DFT results

PET-OMat-S (machine-learned potential) gives Fe8Hg (I4/mmm) a lowest ω_opt(Γ) (< 0 if imaginary) of 73.93 cm⁻¹. SevenNet-l3i5 (machine-learned potential) predicts that CuCaAlSe3 (Cm) has a lowest ω_opt(Γ) (< 0 if imaginary) of 42.75 cm⁻¹.